Computed values

Crystal & Symmetry & Case & Method & Result \\
\hline
monoclinic TiZrSe4 & P2/m & under biaxial strain of +1.5% in the (100) plane & DFT (PBEsol) & N(E) within ~0.2 eV of E_F 0.150 states/eV per atom \\
monoclinic CrHf3N4 & C2/m & in the Ti3CrN4 lattice & DFT (PBE) & N(E) within ~0.2 eV of E_F 0.240 states/eV per atom; spin polarisation near the Fermi level -50.99 %; maximum local spin moment 0.962 Bohr magnetons \\